[TASK] Sn_Zn with added H near the a-Al₂O₃/a-InGaZn₄O₇ interface, depth in a-InGaZn₄O₇ = 0.3 Å, relative to interface 1 (remark: one site in one model; a metastable level in HSE06; the glass itself may hold the carrier; the same calculation in HSE06 missed its lab check): defect level (+2/+1) above E_V of a-InGaZn₄O₇ = 0.75 eV
[HISS] an O vacancy with added H near the interface of amorphous HfO2 on amorphous InGaZn4O7, 0.6 Å into the amorphous InGaZn4O7 from interface 1 (remark: one site in one model; one charge is only metastable; the passivant doesn't stay bonded at the defect; a nearby site is lower; a lower state of another sort isn't counted; includes a wider rearrangement of the stack; its depth differs with its charge; the same calculation in HSE06 missed its lab check): defect level (+3/+2) above E_V of a-InGaZn₄O₇ = 5.87 eV